DFT results

| compound | space group | case | method | remark | result |
|---|---|---|---|---|---|
| Ca₂Cd₂ZrSi₃O₁₂ | I4₁/acd | - | r2SCAN | - | bulk modulus 151 GPa |
| MnCo₂Si₃ | Cmmm | - | r2SCAN | - | density 6.83 g/cm^3; formation energy with respect to competing phases 119 meV atom⁻¹; cohesion energy 4.77 eV per atom; DOS at the Fermi level 0.28 per eV per atom |
| kyawthuite (bismuth antimonate) | - | - | r2SCAN+rVV10 | - | enthalpy of formation -1.59 eV per atom |
| Sr₅O₄ | I4/m | - | r2SCAN | - | shear modulus 44 GPa; modulus of elasticity in tension 109 GPa |
| HfV₂O₇ (hafnium pyrovanadate) | Pa-3 | - | r2SCAN+U | - | bulk modulus 78 GPa |
| Hf2Sn | P63/mmc | (11-20) surface | r2SCAN | - | specific surface energy 1.37 J m⁻² |
| PrLuO₃ | Pnma | against: Si | G₀W₀@r2SCAN | 4f levels left out | computed electronic energy gap E_g in the G0W0 approximation 6.85 eV |
| K₂Hf₃Pd₉As₃P₄ | Pm | - | r2SCAN+rVV10 | - | density 8.99 g/cm^3; formation energy with respect to competing phases 28 meV atom⁻¹; cohesion energy 4.82 eV per atom; DOS at the Fermi level 0.40 per eV per atom |
| Mn₉Pd₁₀Ge₈ | R3m | - | r2SCAN | - | bulk modulus 127 GPa |
| Li2GaRhTi2O8 | Cmc21 | - | r2SCAN | - | V/N 10.0 A^3/atom |
| Pt₂SeS | P-4m2 | - | HSE06 | - | computed VBM–CBM gap 1.43 eV |
| ZnGa₂SnN₄ | Pc | - | r2SCAN | - | V/N 12.4 A^3/atom |
| Ga₅V₄O₁₆(PO₄)·H₂O | P1 | - | r2SCAN | - | density 2.82 g/cm^3; formation energy with respect to competing phases 40 meV atom⁻¹; cohesion energy 5.22 eV per atom |
| Rb₂MgSiS₄ | Fddd | - | HSE06 | - | computed minimum direct energy gap 4.30 eV; density 2.45 g/cm^3; formation energy with respect to competing phases -5 meV atom⁻¹ |
| Ba2InAs2F | I-42d | (101) surface | r2SCAN+rVV10 | - | specific surface energy 0.63 J m⁻² |
| Fe₅Pd | Cmmm | - | r2SCAN | - | bulk modulus 176 GPa |
| Li₃Ag₄Cd₆In₇S₂₀ | I-4 | - | DD-r2SCANH with spin-orbit coupling | - | computed VBM–CBM gap 1.23 eV |
| CsAgHfTeSe2 | Cmcm | - | r2SCAN+rVV10 | - | shear modulus 14 GPa; modulus of elasticity in tension 38 GPa |
| NiCoO₂ | R-3m | - | r2SCAN | - | density 6.73 g/cm^3; formation energy with respect to competing phases 63 meV atom⁻¹; cohesion energy 4.89 eV per atom |
| YCd(OH)₃Cl₂ | P2₁/m | (0 0 1)-oriented surface | HSE06, as a correction to r2SCAN+rVV10 | - | HSE06 depth of the valence band maximum below the vacuum level 8.82 eV; E_vac − E_CBM (HSE06, most stable face) 6.12 eV |
| Cu₁₈In₉Ga₈CmO₃₆ | P-3m1 | - | HSE06 | - | computed VBM–CBM gap 1.85 eV |
| Dy₁₄In₂O₂₃(O₂) | P1 | - | r2SCAN | - | density 8.12 g/cm^3; formation energy with respect to competing phases 32 meV atom⁻¹ |
| Mn₂Os₃Si | P-62m | - | r2SCAN | - | maximum atomic magnetic moment μ_max 3.30 μ_B; μ_0M 0.00 T; magnitude of the spin polarisation of the Fermi-level density of states 0.00 %; magnetic energy difference ΔE = E_other − E_FM (lowest-energy other order) -191 meV per magnetic atom |
| Ni₈GaAl | R-3m | - | r2SCAN | - | shear modulus 88 GPa; modulus of elasticity in tension 232 GPa |